{"formula": "Ba14SrIr", "sg": "Imm2, orthorhombic", "xc": "r²SCAN", "E_form [eV atom⁻¹]": 0.00}
{"formula": "MnHf8Te6", "sg": "Pmmn", "xc": "r2SCAN+rVV10", "E_form [eV atom⁻¹]": -0.69}
{"formula": "Fe3Ni12Ru", "sg": "P4/mmm, tetragonal", "xc": "r²SCAN", "E_form [eV atom⁻¹]": -0.07}
{"formula": "Cr2Ni9Pd", "sg": "P4/mmm, tetragonal", "xc": "r²SCAN", "E_form [eV atom⁻¹]": 0.04}
{"formula": "La3Mg4Ge4", "sg": "Immm, orthorhombic", "xc": "r²SCAN", "E_form [eV atom⁻¹]": -0.67}
{"formula": "CaZn5", "sg": "Pnma, orthorhombic", "experimental value": "CaZn5 (ξ, P6/mmm): formation enthalpy -138.1 kJ/mol, or -0.2386 eV/atom", "xc": "r²SCAN", "E_form [eV atom⁻¹]": -0.25}
{"formula": "Nb5VPt2", "sg": "P-4m2, tetragonal", "xc": "r²SCAN", "E_form [eV atom⁻¹]": -0.45}
{"formula": "NaPu2Te3", "sg": "Immm, orthorhombic", "xc": "r2SCAN+rVV10", "E_form [eV atom⁻¹]": -1.41}
{"formula": "Pt9ZnSn2", "sg": "P4/mmm", "xc": "r²SCAN", "E_form [eV atom⁻¹]": -0.39}
{"formula": "Ce4PuO10", "sg": "I4/mmm, tetragonal", "xc": "r2SCAN+U", "E_form [eV atom⁻¹]": -3.74}
{"formula": "LaCu7Zn5", "sg": "Imm2, orthorhombic", "xc": "r²SCAN", "E_form [eV atom⁻¹]": -0.12}
{"formula": "AgBi2SbTe4", "sg": "P2/m", "xc": "r2SCAN+rVV10", "E_form [eV atom⁻¹]": -0.09}
{"formula": "Hf4NbAl3", "sg": "P4/mmm, tetragonal", "xc": "r²SCAN", "E_form [eV atom⁻¹]": -0.31}
{"formula": "NiAs-type PtBi", "sg": "P6_3/mmc, hexagonal", "xc": "r²SCAN", "E_form [eV atom⁻¹]": -0.28}
{"formula": "FrAuPo2", "sg": "P4/mbm", "xc": "r2SCAN+rVV10", "E_form [eV atom⁻¹]": -0.44}
{"formula": "Sr6Sn2N", "sg": "P-3m1, trigonal", "xc": "r²SCAN", "E_form [eV atom⁻¹]": -0.73}
{"formula": "CrF3", "sg": "Pnma, orthorhombic", "experimental value": "CrF3 (R-3c): formation enthalpy -3.003 eV/atom (298 K)", "xc": "r2SCAN+U", "E_form [eV atom⁻¹]": -3.04}
{"formula": "Mg6Pd2In", "sg": "Immm, orthorhombic", "xc": "r²SCAN", "E_form [eV atom⁻¹]": -0.38}
{"formula": "C16H19IO3S", "sg": "P-1, triclinic", "xc": "r2SCAN+rVV10", "E_form [eV atom⁻¹]": -0.19}
{"formula": "Y3AgC", "sg": "Pnma, orthorhombic", "xc": "r²SCAN", "E_form [eV atom⁻¹]": -0.35}
{"formula": "KAuUTe3", "sg": "Cmcm, orthorhombic", "xc": "r2SCAN+rVV10", "E_form [eV atom⁻¹]": -0.93}
{"formula": "Ba4CuZn3", "sg": "Pmm2, orthorhombic", "xc": "r²SCAN", "E_form [eV atom⁻¹]": -0.12}
{"formula": "Mg3In11", "sg": "Immm, orthorhombic", "xc": "r²SCAN", "E_form [eV atom⁻¹]": -0.01}
{"formula": "ZrMn6GaGe5", "sg": "P-6m2", "xc": "r²SCAN", "E_form [eV atom⁻¹]": -0.29}
{"formula": "La2IrPdAs2O2", "sg": "P-4m2, tetragonal", "xc": "r²SCAN", "E_form [eV atom⁻¹]": -2.03}
{"formula": "HfTi3Zn4", "sg": "P4/mmm, tetragonal", "xc": "r²SCAN", "E_form [eV atom⁻¹]": -0.23}
{"formula": "Sr2RhPd4Sb3", "sg": "P-4m2, tetragonal", "xc": "r²SCAN", "E_form [eV atom⁻¹]": -0.68}
{"formula": "MoRh2B4", "sg": "Immm, orthorhombic", "xc": "r²SCAN", "E_form [eV atom⁻¹]": -0.38}
{"formula": "IrGaB", "sg": "Cmcm, orthorhombic", "xc": "r²SCAN", "E_form [eV atom⁻¹]": -0.28}
{"formula": "Ta3Al2N", "sg": "P4_132, cubic", "xc": "r²SCAN", "E_form [eV atom⁻¹]": -0.72}
{"formula": "C22H28I2N4O2PtS2", "sg": "P-1, triclinic", "xc": "r2SCAN+rVV10", "E_form [eV atom⁻¹]": -0.17}
{"formula": "Sr3Pd4Al4", "sg": "Immm, orthorhombic", "xc": "r²SCAN", "E_form [eV atom⁻¹]": -0.68}